DFT results

DFT (r2SCAN) predicts that Au₃Ba₆Sb (space group P2₁/m) has a Ba 5p orbital occupancy per atom of 6.0, an occupied Ba 5p band center relative to the Fermi level of -14.49 eV, an Au 5d orbital occupancy per atom of 9.9, an occupied Au 5d band center relative to the Fermi level of -4.77 eV, a Sb 5s orbital occupancy per atom of 1.8 and an occupied Sb 5s band center relative to the Fermi level of -8.67 eV. DFT (r2SCAN) predicts that AuLa₄O₇ (space group C2/m) has an O 2p orbital occupancy per atom of 4.8 and an occupied O 2p band center relative to the Fermi level of -3.90 eV. DFT (r2SCAN) predicts that Ca3Rh2As3 (space group Cmcm) has a Rh 4d orbital occupancy per atom of 8.5, an occupied Rh 4d band center relative to the Fermi level of -2.49 eV, an As 4s orbital occupancy per atom of 1.7, an occupied As 4s band center relative to the Fermi level of -11.33 eV, an As 4p orbital occupancy per atom of 4.1 and an occupied As 4p band center relative to the Fermi level of -3.40 eV. r2SCAN+rVV10 predicts that C₉H₈N₂O₂S (space group P2₁) has a N 2p orbital occupancy per atom of 3.4, an occupied N 2p band center relative to the valence band maximum of -5.84 eV, a S 3p orbital occupancy per atom of 4.3 and an occupied S 3p band center relative to the valence band maximum of -1.40 eV. DFT (r2SCAN) predicts that Al₂NbZr₃C₂ (space group P3m1) has a C 2p orbital occupancy per atom of 3.2 and an occupied C 2p band center relative to the Fermi level of -3.40 eV. DFT (r2SCAN) gives Tl₃Ac₂Ba (space group P4/mmm) a Ba 5p orbital occupancy per atom of 5.9, an occupied Ba 5p band center relative to the Fermi level of -14.39 eV, an Ac 6d orbital occupancy per atom of 2.1, an occupied Ac 6d band center relative to the Fermi level of -2.33 eV, an Ac 5f orbital occupancy per atom of 0.3 and an occupied Ac 5f band center relative to the Fermi level of -2.49 eV. DFT (r2SCAN) predicts that LaPd4Ga2 (space group P42/mnm) has a La 5d orbital occupancy per atom of 2.1, an occupied La 5d band center relative to the Fermi level of -2.81 eV, a La 4f orbital occupancy per atom of 0.2, an occupied La 4f band center relative to the Fermi level of -2.03 eV, a Pd 4d orbital occupancy per atom of 9.3 and an occupied Pd 4d band center relative to the Fermi level of -3.10 eV. r2SCAN+rVV10 gives Y3InSe (space group Pnma) an Y 4d orbital occupancy per atom of 2.1, an occupied Y 4d band center relative to the Fermi level of -2.03 eV, an In 5s orbital occupancy per atom of 1.2, an occupied In 5s band center relative to the Fermi level of -5.57 eV, an In 5p orbital occupancy per atom of 2.6 and an occupied In 5p band center relative to the Fermi level of -1.57 eV. r2SCAN+rVV10 gives UCeNa₂Se₄ (space group P2/m) a Ce 5d orbital occupancy per atom of 1.8, a Ce 4f orbital occupancy per atom of 1.2, an occupied Ce 4f band center relative to the valence band maximum of -0.55 eV, a U 6d orbital occupancy per atom of 2.0, a U 5f orbital occupancy per atom of 3.2 and an occupied U 5f band center relative to the valence band maximum of -0.30 eV. DFT (r2SCAN) predicts that Ga₂WTa₂ (space group P4/mbm) has a Ga 4p orbital occupancy per atom of 2.4 and an occupied Ga 4p band center relative to the Fermi level of -3.94 eV. DFT (r2SCAN) gives MgB2O(OH)6 (space group P42/n) a H 1s orbital occupancy per atom of 0.4, an occupied H 1s band center relative to the valence band maximum of -6.18 eV, a B 2p orbital occupancy per atom of 1.1, an occupied B 2p band center relative to the valence band maximum of -5.40 eV, an O 2p orbital occupancy per atom of 5.0 and an occupied O 2p band center relative to the valence band maximum of -3.20 eV. DFT (r2SCAN) gives Zr₆HfSc₂ (space group C2/m) a Sc 3d orbital occupancy per atom of 1.8, an occupied Sc 3d band center relative to the Fermi level of -1.13 eV, a Hf 5d orbital occupancy per atom of 3.0, an occupied Hf 5d band center relative to the Fermi level of -1.30 eV, a Zr 4d orbital occupancy per atom of 3.1 and an occupied Zr 4d band center relative to the Fermi level of -1.34 eV. r2SCAN+rVV10 predicts that Tl₃K₂CsI₆ (space group C2/m) has a Cs 5p orbital occupancy per atom of 6.0, an occupied Cs 5p band center relative to the valence band maximum of -7.40 eV, a K 3p orbital occupancy per atom of 6.0, an occupied K 3p band center relative to the valence band maximum of -12.92 eV, a Tl 6s orbital occupancy per atom of 2.0 and an occupied Tl 6s band center relative to the valence band maximum of -3.76 eV. DFT (r2SCAN) gives Sc₅Ge₂Bi (space group I4/mcm) a Sc 3d orbital occupancy per atom of 1.9, an occupied Sc 3d band center relative to the Fermi level of -1.64 eV, a Ge 4s orbital occupancy per atom of 1.4, an occupied Ge 4s band center relative to the Fermi level of -8.77 eV, a Ge 4p orbital occupancy per atom of 3.4 and an occupied Ge 4p band center relative to the Fermi level of -2.57 eV. DFT (r2SCAN) predicts that AuCrSnSe3 (space group Cmcm) has a Sn 5p orbital occupancy per atom of 2.0, a Se 4p orbital occupancy per atom of 4.6 and an occupied Se 4p band center relative to the Fermi level of -3.17 eV. DFT (r2SCAN) gives Ga₁₂SrO₁₉ (space group P6₃mc) a Ga 4s orbital occupancy per atom of 0.5, an occupied Ga 4s band center relative to the valence band maximum of -5.88 eV, a Ga 4p orbital occupancy per atom of 0.7, an occupied Ga 4p band center relative to the valence band maximum of -3.73 eV, an O 2p orbital occupancy per atom of 5.0 and an occupied O 2p band center relative to the valence band maximum of -2.60 eV. DFT (r2SCAN) gives Zr3RhPt2Zn2Al (space group Amm2) a Zr 4d orbital occupancy per atom of 3.1, an occupied Zr 4d band center relative to the Fermi level of -2.57 eV, a Rh 4d orbital occupancy per atom of 8.6, an occupied Rh 4d band center relative to the Fermi level of -2.71 eV, a Pt 5d orbital occupancy per atom of 8.9 and an occupied Pt 5d band center relative to the Fermi level of -4.16 eV. DFT (r2SCAN) predicts that Au₄Sb (space group I4/m) has an Au 5d orbital occupancy per atom of 9.7, an occupied Au 5d band center relative to the Fermi level of -4.50 eV, a Sb 5s orbital occupancy per atom of 1.9, an occupied Sb 5s band center relative to the Fermi level of -9.31 eV, a Sb 5p orbital occupancy per atom of 3.4 and an occupied Sb 5p band center relative to the Fermi level of -4.40 eV. DFT (r2SCAN) predicts that Zn₅Ir₂ (space group C2/c) has an Ir 5d orbital occupancy per atom of 8.6, an occupied Ir 5d band center relative to the Fermi level of -2.57 eV, a Zn 3d orbital occupancy per atom of 10 and an occupied Zn 3d band center relative to the Fermi level of -7.40 eV. DFT (r2SCAN) gives Ba₃GeO₅ (space group R3m) a Ba 5p orbital occupancy per atom of 5.9, an occupied Ba 5p band center relative to the valence band maximum of -11.14 eV, a Ge 4s orbital occupancy per atom of 0.5, an occupied Ge 4s band center relative to the valence band maximum of -6.57 eV, a Ge 4p orbital occupancy per atom of 1.0 and an occupied Ge 4p band center relative to the valence band maximum of -3.83 eV. r2SCAN+U+rVV10 gives MnBaCl₄ (space group I4₁/amd) a Ba 5p orbital occupancy per atom of 6.0, an occupied Ba 5p band center relative to the valence band maximum of -10.89 eV, a Mn 3d orbital occupancy per atom of 5.2, an occupied Mn 3d band center relative to the valence band maximum of -2.23 eV, a Cl 3p orbital occupancy per atom of 5.7 and an occupied Cl 3p band center relative to the valence band maximum of -1.69 eV. r2SCAN+rVV10 predicts that ordered CdTe₀.₂₅Se₀.₇₅ (space group Pmm2) has a Se 4p orbital occupancy per atom of 5.2 and an occupied Se 4p band center relative to the valence band maximum of -2.29 eV. r2SCAN+U+rVV10 predicts that CsNiI3 (space group P63/mmc) has a Cs 5p orbital occupancy per atom of 6.0, an occupied Cs 5p band center relative to the valence band maximum of -7.68 eV, a Ni 3d orbital occupancy per atom of 8.5, an occupied Ni 3d band center relative to the valence band maximum of -3.77 eV, an I 5p orbital occupancy per atom of 5.5 and an occupied I 5p band center relative to the valence band maximum of -1.64 eV. DFT (r2SCAN) predicts that CdBi₂O₂Se₂ (space group P4₂/nmc) has an O 2p orbital occupancy per atom of 4.9, an occupied O 2p band center relative to the valence band maximum of -3.79 eV, a Se 4p orbital occupancy per atom of 5.0 and an occupied Se 4p band center relative to the valence band maximum of -1.70 eV. r2SCAN+U gives ReCoO₄ (space group Cmmm) a Co 3d orbital occupancy per atom of 7.1, an occupied Co 3d band center relative to the valence band maximum of -3.13 eV, a Re 5d orbital occupancy per atom of 4.1, an occupied Re 5d band center relative to the valence band maximum of -5.19 eV, an O 2p orbital occupancy per atom of 4.9 and an occupied O 2p band center relative to the valence band maximum of -4.27 eV. DFT (r2SCAN) gives EuI3O9 (space group P21/c) a Eu 5d orbital occupancy per atom of 1.1, an occupied Eu 5d band center relative to the valence band maximum of -3.21 eV, a Eu 4f orbital occupancy per atom of 6.2, an occupied Eu 4f band center relative to the valence band maximum of -1.04 eV, an I 5p orbital occupancy per atom of 2.2 and an occupied I 5p band center relative to the valence band maximum of -5.00 eV. DFT (r2SCAN) gives Al₃Sc₅C₄ (space group P4/mbm) a Sc 3d orbital occupancy per atom of 1.7, an occupied Sc 3d band center relative to the Fermi level of -2.58 eV, an Al 3p orbital occupancy per atom of 2.1, a C 2p orbital occupancy per atom of 3.6 and an occupied C 2p band center relative to the Fermi level of -2.85 eV. DFT (r2SCAN) predicts that Sc6TeO12 (space group R-3) has an O 2p orbital occupancy per atom of 5.0 and an occupied O 2p band center relative to the valence band maximum of -1.92 eV. r2SCAN+rVV10 gives TeI₃Br (space group Pmn2₁) a Te 5s orbital occupancy per atom of 1.9, an occupied Te 5s band center relative to the valence band maximum of -11.43 eV, a Te 5p orbital occupancy per atom of 3.4, an I 5p orbital occupancy per atom of 5.1, an occupied I 5p band center relative to the valence band maximum of -1.75 eV and a Br 4p orbital occupancy per atom of 5.3. DFT (r2SCAN) gives SnPt₂RhBa₈ (space group Cmmm) a Sn 5s orbital occupancy per atom of 1.8, an occupied Sn 5s band center relative to the Fermi level of -6.61 eV, a Sn 5p orbital occupancy per atom of 4.0 and an occupied Sn 5p band center relative to the Fermi level of -1.11 eV. r2SCAN+rVV10 predicts that C₇H₅BrCl₂O₂ (space group P1̄) has a Br 4p orbital occupancy per atom of 5.0, an occupied Br 4p band center relative to the valence band maximum of -3.05 eV, a Cl 3p orbital occupancy per atom of 5.0 and an occupied Cl 3p band center relative to the valence band maximum of -3.89 eV. DFT (r2SCAN) gives Ni12Al4C (space group P4/mmm) a Ni 3d orbital occupancy per atom of 8.8, an occupied Ni 3d band center relative to the Fermi level of -2.21 eV, an Al 3p orbital occupancy per atom of 2.4, an occupied Al 3p band center relative to the Fermi level of -4.36 eV, a C 2p orbital occupancy per atom of 3.5 and an occupied C 2p band center relative to the Fermi level of -6.64 eV.